ordered GeTe₀.₅Se₀.₅ (Pmc2₁) | r²SCAN+rVV10 | effective electron mass in the b direction: 0.21 m_e | me*[100]: 0.21 m_e | electron effective mass along [001]: 0.66 m_e
CaYAgIn (F4̄3m) | DFT-r2SCAN | C11: 66.4 GPa | C12: 48.0 GPa | C44: 40.8 GPa
ordered Bi₂Te₁.₅S₁.₅ (R3m) | r²SCAN+rVV10 | average partial charge on bismuth by Bader partitioning: 1.04 e | average partial charge on tellurium by Bader partitioning: -0.43 e | average partial charge on sulfur by Bader partitioning: -0.96 e
Ti₆MnSn₂ (P6̄2m) | DFT-r2SCAN | rigidity modulus: 57.4 GPa | Young modulus: 147 GPa | Poisson's ratio: 0.28 | density: 6.06 g/cc | inverse volume compressibility: 112 GPa | AU: 0.32
LaMg₄Zn₈ (I4/mmm) | DFT-r2SCAN | C11: 138 GPa | C12: 19.6 GPa | C13: 41.5 GPa | C33: 140 GPa | C44: 55.3 GPa | C66: 35.3 GPa
double perovskite Ca₂CrSbO₆ | r²SCAN+U | abs(CQ) for Cr: 1.47 MHz | frequency of the uppermost Cr NQR line: 0.735 MHz | Vzz(Sb): -1.46 ×10²¹ V/m² | Sb-site field-gradient asymmetry parameter: 0.47 | abs(CQ) for Sb: 19.2 MHz | frequency of the uppermost Sb NQR line: 5.54 MHz
Cs3Cd2MnBr9 (P-3m1) | r²SCAN+U+rVV10 | CBM effective mass: 0.24 m_e
LiPaPN (P4/nmm) | DFT-r2SCAN | hole effective mass in the ab plane: 0.27 m_e | hole eff. mass (c direction): 0.58 m_e
NiPd₂Zn₅ (I4/mmm) | DFT-r2SCAN | real part of the dielectric function at 633 nm: -6.0 | ε2 at 633 nm: 11
Cs₃K₂CeF₉ (P3̄m1) | DFT-r2SCAN | n(Ce 4f) per atom summed over filled states: 0.8 | centroid of the occupied Ce 4f PDOS (E_VBM = 0): -2.60 eV | n(F 2p) per atom summed over filled states: 5.6 | centroid of the occupied F 2p PDOS (E_VBM = 0): -1.91 eV
CoNiRh4 (C2/m) | DFT-r2SCAN | mean Bader basin volume V_Bader of Co: 10.2 Å^3 | mean Bader basin volume V_Bader of Ni: 10.6 Å^3 | mean Bader basin volume V_Bader of Rh: 14.2 Å^3
Ba₂Pd₆Sb (C2/m) | DFT-r2SCAN | imaginary part of the interband dielectric function at 3 eV: 10 | imaginary part of the interband dielectric function at 5 eV: 6.9